DFT results

Compound	Space group	Case	Functional	Average nearest-neighbour interatomic distance [Å]	Slab thickness d between the centres of the outermost atoms [Å]	Shortest interatomic distance d_min [Å]
tetragonal CaCu4P2 (calcium copper phosphide)	P4_2/mnm	(001)-oriented surface, film 9.4 angstroms in thickness	r2SCAN meta-GGA	2.374	7.844	2.259
hexagonal KZnSb (potassium zinc antimonide)	P-6m2	(11-20)-oriented surface, film 4.5 angstroms in thickness	HSE06 hybrid DFT	2.788	2.917	2.499
tetragonal Mg-In-Ga compound MgIn4Ga4	I4/mmm	(001)-oriented surface, film 9.4 angstroms in thickness	DFT (PBEsol)	2.949	7.370	2.811
tetragonal Tl2SeI4	I4/mmm	(101)-oriented surface, film 5.9 angstroms in thickness	HSE06 hybrid DFT	2.985	3.041	2.802